RPBE//rev-vdW-DF2 gives CH3OH adsorbed on Ru(0001) precovered with 2.9 tmm per nm² (1.02 nm² cell, tmm: trimethylenemethane) (remark: the same calculation in rev-vdW-DF2 missed its lab check on clean surfaces) an adsorption energy (negative values indicate binding) of 0.05 eV. HSE06-D3//r2SCAN+rVV10 predicts that CO2 adsorbed on GaN(0001) with OH on 3/4 of the top Ga atoms and H2O on the remaining 1/4 (coverage 0.95 × 10¹⁴ cm⁻², molecular state) (remark: not checked against measurements; the slab has an unscreened polarization field; the surface is metastable, as it has a lower form; at best metastable, as a reacted form is lower in r2SCAN+rVV10) has an E_ads (negative for stable adsorption) of -0.28 eV.